Relaxed structures from a DFT study of a neutral Sn atom on Si's site in clean Si(001)-2×1

They can include metastable forms and reference structures, such as a clean host or a free molecule. Learned potentials proposed many of the starting structures, and made any amorphous part.

A slab (H32Si223Sn), relaxed in r2SCAN+rVV10 with the first 64 atoms held:
256
Lattice="15.3748 0 0 0 15.3748 0 0 0 32.5" pbc="T T F"
H 1.133 1.922 6
H 2.711 1.922 6
H 4.977 1.922 6
H 6.554 1.922 6
H 8.82 1.922 6
H 10.398 1.922 6
H 12.664 1.922 6
H 14.242 1.922 6
H 1.133 5.766 6
H 2.711 5.766 6
H 4.977 5.766 6
H 6.554 5.766 6
H 8.82 5.766 6
H 10.398 5.766 6
H 12.664 5.766 6
H 14.242 5.766 6
H 1.133 9.609 6
H 2.711 9.609 6
H 4.977 9.609 6
H 6.554 9.609 6
H 8.82 9.609 6
H 10.398 9.609 6
H 12.664 9.609 6
H 14.242 9.609 6
H 1.133 13.453 6
H 2.711 13.453 6
H 4.977 13.453 6
H 6.554 13.453 6
H 8.82 13.453 6
H 10.398 13.453 6
H 12.664 13.453 6
H 14.242 13.453 6
Si 0 1.922 6.968
Si 3.844 1.922 6.968
Si 7.687 1.922 6.968
Si 11.531 1.922 6.968
Si 0 5.766 6.968
Si 3.844 5.766 6.968
Si 7.687 5.766 6.968
Si 11.531 5.766 6.968
Si 0 9.609 6.968
Si 3.844 9.609 6.968
Si 7.687 9.609 6.968
Si 11.531 9.609 6.968
Si 0 13.453 6.968
Si 3.844 13.453 6.968
Si 7.687 13.453 6.968
Si 11.531 13.453 6.968
Si 0 0 8.327
Si 3.844 0 8.327
Si 7.687 0 8.327
Si 11.531 0 8.327
Si 0 3.844 8.327
Si 3.844 3.844 8.327
Si 7.687 3.844 8.327
Si 11.531 3.844 8.327
Si 0 7.687 8.327
Si 3.844 7.687 8.327
Si 7.687 7.687 8.327
Si 11.531 7.687 8.327
Si 0 11.531 8.327
Si 3.844 11.531 8.327
Si 7.687 11.531 8.327
Si 11.531 11.531 8.327
Si 1.922 0 9.681
Si 5.766 0 9.688
Si 9.609 0 9.68
Si 13.453 0 9.688
Si 1.922 3.844 9.68
Si 5.766 3.844 9.688
Si 9.609 3.844 9.68
Si 13.453 3.844 9.688
Si 1.922 7.687 9.681
Si 5.766 7.687 9.688
Si 9.609 7.687 9.68
Si 13.453 7.687 9.688
Si 1.922 11.531 9.681
Si 5.766 11.531 9.688
Si 9.609 11.531 9.68
Si 13.452 11.531 9.688
Si 1.923 1.922 11.036
Si 5.766 1.922 11.049
Si 9.609 1.922 11.036
Si 13.453 1.922 11.05
Si 1.922 5.766 11.036
Si 5.766 5.765 11.05
Si 9.609 5.765 11.036
Si 13.452 5.765 11.05
Si 1.923 9.609 11.036
Si 5.766 9.609 11.049
Si 9.609 9.609 11.036
Si 13.453 9.609 11.05
Si 1.923 13.453 11.036
Si 5.766 13.453 11.05
Si 9.608 13.453 11.035
Si 13.451 13.453 11.049
Si 0.009 1.922 12.4
Si 3.837 1.923 12.401
Si 7.696 1.922 12.402
Si 11.522 1.923 12.401
Si 0.008 5.765 12.401
Si 3.836 5.765 12.402
Si 7.696 5.765 12.402
Si 11.522 5.765 12.402
Si 0.009 9.609 12.401
Si 3.837 9.61 12.401
Si 7.695 9.608 12.402
Si 11.522 9.61 12.402
Si 0.007 13.453 12.398
Si 3.837 13.453 12.403
Si 7.695 13.453 12.402
Si 11.521 13.453 12.401
Si 0.009 -0.001 13.757
Si 3.83 0.002 13.76
Si 7.696 0 13.761
Si 11.512 0.001 13.759
Si 0.016 3.843 13.759
Si 3.836 3.844 13.762
Si 7.704 3.843 13.761
Si 11.521 3.844 13.762
Si 0.008 7.687 13.76
Si 3.828 7.688 13.76
Si 7.696 7.687 13.762
Si 11.513 7.688 13.76
Si 0.016 11.532 13.758
Si 3.838 11.53 13.762
Si 7.704 11.53 13.76
Si 11.52 11.532 13.761
Si 5.763 0.001 15.096
Si 9.603 0.002 15.148
Si 13.447 0.001 15.088
Si 1.927 3.843 15.145
Si 5.772 3.844 15.095
Si 9.613 3.844 15.149
Si 13.458 3.845 15.092
Si 1.918 7.686 15.144
Si 5.76 7.687 15.095
Si 9.604 7.687 15.148
Si 13.446 7.688 15.091
Si 1.926 11.531 15.143
Si 5.773 11.53 15.096
Si 9.612 11.53 15.148
Si 13.458 11.533 15.089
Si 1.918 15.372 15.141
Si 5.77 1.923 16.446
Si 13.45 1.921 16.437
Si 5.766 5.765 16.444
Si 13.451 5.767 16.439
Si 5.768 9.607 16.445
Si 13.449 9.612 16.437
Si 5.769 13.453 16.443
Si 13.457 13.456 16.436
Si 1.918 1.917 16.51
Si 9.607 1.923 16.52
Si 1.922 5.765 16.515
Si 9.608 5.766 16.52
Si 1.918 9.61 16.511
Si 9.607 9.608 16.52
Si 1.93 13.452 16.514
Si 9.609 13.454 16.517
Si 3.878 1.91 17.829
Si 11.57 1.925 17.838
Si 15.332 1.92 17.832
Si 3.882 5.76 17.838
Si 7.647 5.767 17.843
Si 11.57 5.768 17.839
Si 15.335 5.767 17.834
Si 3.878 9.61 17.831
Si 7.649 9.604 17.848
Si 11.569 9.612 17.838
Si 15.331 9.611 17.832
Si 3.889 13.448 17.843
Si 7.65 13.455 17.843
Si 11.574 13.457 17.83
Si 15.343 13.455 17.829
Si 7.65 1.928 17.85
Si 7.659 0.002 19.206
Si 11.618 0.001 19.193
Si 3.864 3.827 19.186
Si 11.561 3.847 19.198
Si 15.283 3.842 19.187
Si 7.606 3.853 19.212
Si 3.916 7.69 19.187
Si 7.654 7.681 19.213
Si 11.611 7.69 19.198
Si 15.33 7.69 19.192
Si 3.884 11.523 19.202
Si 7.607 11.53 19.2
Si 11.571 11.54 19.19
Si 15.299 11.535 19.185
Si 3.935 15.371 19.2
Si 15.349 15.373 19.191
Si 9.648 0.013 20.439
Si 1.879 3.833 20.425
Si 1.94 7.689 20.425
Si 1.894 11.527 20.432
Si 9.587 11.549 20.427
Si 1.959 15.372 20.433
Si 9.585 3.875 20.451
Si 9.645 7.698 20.45
Si 5.714 3.82 20.663
Si 13.421 3.848 20.669
Si 5.778 7.694 20.667
Si 13.477 7.686 20.676
Si 5.742 11.517 20.682
Si 13.433 11.54 20.656
Si 5.803 15.373 20.684
Si 13.492 15.372 20.661
Si 1.863 5.761 21.744
Si 1.926 1.918 21.769
Si 9.621 1.942 21.762
Si 9.647 5.791 21.798
Si 1.927 9.605 21.767
Si 9.627 9.633 21.76
Si 1.929 13.449 21.764
Si 9.615 13.465 21.775
Si 5.612 5.756 22.02
Si 5.78 1.917 22.098
Si 13.466 1.918 22.056
Si 13.438 5.763 22.088
Si 5.779 9.596 22.097
Si 13.467 9.624 22.055
Si 5.771 13.442 22.08
Si 13.463 13.454 22.068
Si 3.735 1.81 23.325
Si 11.443 1.826 23.29
Si 0.11 2.024 23.311
Si 7.837 1.954 23.323
Si 0.086 5.655 23.312
Si 3.639 5.871 23.292
Si 3.734 9.493 23.322
Si 11.449 9.534 23.297
Si 0.113 9.719 23.308
Si 7.838 9.715 23.313
Si 0.118 13.344 23.307
Si 7.798 13.297 23.328
Si 3.736 13.549 23.316
Si 11.437 13.569 23.314
Si 11.432 5.882 23.358
Sn 7.675 5.574 23.555
Si 2.818 3.828 24.05
Si 0.978 7.686 24.046
Si 8.711 15.298 24.02
Si 0.996 15.372 24.049
Si 10.566 3.825 24.089
Si 2.849 11.522 24.052
Si 10.546 11.548 24.05
Si 8.772 7.77 24.185
Si 10.925 0.012 24.762
Si 0.601 3.839 24.771
Si 3.195 7.678 24.775
Si 11.017 7.743 24.799
Si 0.627 11.53 24.769
Si 8.326 11.512 24.793
Si 3.216 15.365 24.772
Si 8.421 3.559 25.003

A slab (H32Si223Sn), relaxed in r2SCAN+rVV10 with the first 64 atoms held:
256
Lattice="15.3748 0 0 0 15.3748 0 0 0 32.5" pbc="T T F"
H 1.133 1.922 6
H 2.711 1.922 6
H 4.977 1.922 6
H 6.554 1.922 6
H 8.82 1.922 6
H 10.398 1.922 6
H 12.664 1.922 6
H 14.242 1.922 6
H 1.133 5.766 6
H 2.711 5.766 6
H 4.977 5.766 6
H 6.554 5.766 6
H 8.82 5.766 6
H 10.398 5.766 6
H 12.664 5.766 6
H 14.242 5.766 6
H 1.133 9.609 6
H 2.711 9.609 6
H 4.977 9.609 6
H 6.554 9.609 6
H 8.82 9.609 6
H 10.398 9.609 6
H 12.664 9.609 6
H 14.242 9.609 6
H 1.133 13.453 6
H 2.711 13.453 6
H 4.977 13.453 6
H 6.554 13.453 6
H 8.82 13.453 6
H 10.398 13.453 6
H 12.664 13.453 6
H 14.242 13.453 6
Si 0 1.922 6.968
Si 3.844 1.922 6.968
Si 7.687 1.922 6.968
Si 11.531 1.922 6.968
Si 0 5.766 6.968
Si 3.844 5.766 6.968
Si 7.687 5.766 6.968
Si 11.531 5.766 6.968
Si 0 9.609 6.968
Si 3.844 9.609 6.968
Si 7.687 9.609 6.968
Si 11.531 9.609 6.968
Si 0 13.453 6.968
Si 3.844 13.453 6.968
Si 7.687 13.453 6.968
Si 11.531 13.453 6.968
Si 0 0 8.327
Si 3.844 0 8.327
Si 7.687 0 8.327
Si 11.531 0 8.327
Si 0 3.844 8.327
Si 3.844 3.844 8.327
Si 7.687 3.844 8.327
Si 11.531 3.844 8.327
Si 0 7.687 8.327
Si 3.844 7.687 8.327
Si 7.687 7.687 8.327
Si 11.531 7.687 8.327
Si 0 11.531 8.327
Si 3.844 11.531 8.327
Si 7.687 11.531 8.327
Si 11.531 11.531 8.327
Si 1.922 0 9.681
Si 5.766 0 9.688
Si 9.609 0 9.68
Si 13.453 0 9.688
Si 1.922 3.844 9.681
Si 5.766 3.844 9.688
Si 9.609 3.844 9.681
Si 13.453 3.844 9.688
Si 1.922 7.687 9.68
Si 5.766 7.687 9.688
Si 9.609 7.687 9.68
Si 13.453 7.687 9.688
Si 1.922 11.531 9.681
Si 5.766 11.531 9.688
Si 9.609 11.531 9.68
Si 13.452 11.531 9.688
Si 1.922 1.922 11.036
Si 5.766 1.922 11.049
Si 9.609 1.922 11.036
Si 1.922 5.766 11.036
Si 5.766 5.766 11.05
Si 9.609 5.766 11.036
Si 1.922 9.609 11.035
Si 5.766 9.609 11.049
Si 9.609 9.609 11.035
Si 13.453 9.609 11.05
Si 1.922 13.453 11.036
Si 5.766 13.453 11.049
Si 9.608 13.453 11.035
Si 13.451 13.453 11.049
Si 13.453 1.922 11.05
Si 13.453 5.766 11.05
Si 0.009 1.922 12.402
Si 3.837 1.923 12.401
Si 7.696 1.922 12.402
Si 11.522 1.923 12.402
Si 0.008 5.766 12.402
Si 3.836 5.766 12.401
Si 7.696 5.766 12.402
Si 11.522 5.766 12.402
Si 0.008 9.609 12.401
Si 3.836 9.609 12.401
Si 7.696 9.608 12.401
Si 11.522 9.609 12.401
Si 0.007 13.453 12.398
Si 3.837 13.453 12.402
Si 7.696 13.453 12.401
Si 11.521 13.453 12.401
Si 3.831 0.002 13.761
Si 7.697 0 13.761
Si 11.513 0 13.76
Si 0.016 3.844 13.761
Si 3.836 3.845 13.761
Si 7.705 3.844 13.76
Si 11.522 3.844 13.762
Si 0.009 7.688 13.761
Si 3.829 7.687 13.761
Si 7.697 7.687 13.762
Si 11.514 7.688 13.761
Si 0.013 11.531 13.757
Si 3.834 11.53 13.76
Si 7.704 11.53 13.759
Si 11.519 11.531 13.76
Si 0.009 15.373 13.759
Si 5.764 0.001 15.096
Si 9.604 0.001 15.148
Si 13.448 -0.001 15.089
Si 1.927 3.844 15.145
Si 5.773 3.844 15.093
Si 9.614 3.845 15.148
Si 13.457 3.845 15.094
Si 1.919 7.688 15.145
Si 5.762 7.686 15.096
Si 9.605 7.687 15.149
Si 13.447 7.688 15.093
Si 1.923 11.532 15.142
Si 5.77 11.529 15.091
Si 9.611 11.53 15.147
Si 13.455 11.531 15.091
Si 1.92 15.372 15.142
Si 5.772 1.925 16.445
Si 13.452 1.92 16.438
Si 5.77 5.764 16.445
Si 13.452 5.768 16.442
Si 5.765 9.61 16.442
Si 13.445 9.61 16.441
Si 5.767 13.45 16.44
Si 13.455 13.453 16.437
Si 1.919 1.919 16.51
Si 9.612 1.923 16.519
Si 1.922 5.766 16.516
Si 9.613 5.766 16.52
Si 1.914 9.612 16.511
Si 9.606 9.609 16.52
Si 1.928 13.452 16.515
Si 9.609 13.452 16.516
Si 3.88 1.915 17.827
Si 7.654 1.928 17.847
Si 11.574 1.924 17.839
Si 15.335 1.92 17.833
Si 3.885 5.765 17.838
Si 7.652 5.767 17.844
Si 11.572 5.768 17.843
Si 15.336 5.767 17.837
Si 3.875 9.619 17.828
Si 7.645 9.607 17.844
Si 11.565 9.607 17.844
Si 15.328 9.609 17.834
Si 3.889 13.446 17.841
Si 7.647 13.449 17.838
Si 11.572 13.454 17.833
Si 15.341 13.455 17.831
Si 11.617 -0.001 19.192
Si 15.344 -0.001 19.193
Si 3.867 3.833 19.186
Si 11.573 3.845 19.2
Si 15.285 3.842 19.189
Si 7.625 3.85 19.212
Si 3.908 7.7 19.181
Si 7.651 7.687 19.207
Si 11.598 7.687 19.21
Si 15.322 7.689 19.196
Si 3.887 11.527 19.208
Si 7.61 11.529 19.202
Si 11.57 11.535 19.195
Si 15.302 11.534 19.185
Si 3.929 15.372 19.192
Si 7.656 15.371 19.195
Si 1.882 3.835 20.428
Si 1.935 7.691 20.423
Si 1.896 11.528 20.435
Si 9.586 11.535 20.436
Si 1.957 15.372 20.43
Si 9.64 15.371 20.43
Si 9.601 3.859 20.46
Si 9.626 7.684 20.464
Si 13.488 0.001 20.666
Si 5.729 3.829 20.652
Si 13.43 3.846 20.678
Si 5.772 7.712 20.653
Si 13.469 7.679 20.684
Si 5.75 11.523 20.69
Si 13.438 11.537 20.656
Si 5.799 15.369 20.668
Si 1.859 5.766 21.745
Si 1.929 1.916 21.767
Si 9.7 1.917 21.757
Si 9.684 5.771 21.808
Si 1.931 9.605 21.767
Si 9.632 9.623 21.778
Si 1.933 13.452 21.765
Si 9.625 13.455 21.773
Si 5.592 5.772 21.992
Si 5.761 1.92 22.07
Si 13.457 1.916 22.07
Si 13.421 5.761 22.101
Si 5.787 9.601 22.107
Si 13.472 9.623 22.056
Si 5.778 13.455 22.086
Si 13.47 13.451 22.063
Si 3.735 1.81 23.324
Si 7.827 1.859 23.27
Si 11.444 1.899 23.329
Si 0.112 2.023 23.307
Si 0.08 5.657 23.31
Si 3.636 5.883 23.288
Si 3.736 9.496 23.322
Si 11.462 9.525 23.313
Si 0.118 9.717 23.308
Si 7.841 9.765 23.343
Si 0.123 13.347 23.309
Si 7.813 13.33 23.33
Si 3.74 13.559 23.317
Si 11.448 13.556 23.31
Si 11.413 5.769 23.383
Sn 7.635 5.761 23.545
Si 2.826 3.834 24.042
Si 0.979 7.682 24.048
Si 8.812 15.289 24.032
Si 0.999 0.001 24.052
Si 2.856 11.529 24.051
Si 10.556 11.541 24.057
Si 8.946 3.684 24.172
Si 8.875 7.869 24.187
Si 11.152 3.8 24.742
Si 11.009 0.02 24.751
Si 0.612 3.839 24.761
Si 3.199 7.684 24.781
Si 11.092 7.698 24.783
Si 0.635 11.531 24.765
Si 8.334 11.558 24.805
Si 3.221 15.369 24.78
